Mg₂Pt₆B (space group No. 225) / BEEF-vdW / formation energy: -0.65 eV per atom
FeRu2Co3Ga6 (space group C2/m) / GGA-PBEsol / formation energy: -0.29 eV per atom
Al2CO (space group P-4m2) / LDA / formation energy: -1.41 eV per atom
Pb3Ge3S2Se2Te2 (space group Cm) / optB88-vdW / formation energy: -0.46 eV per atom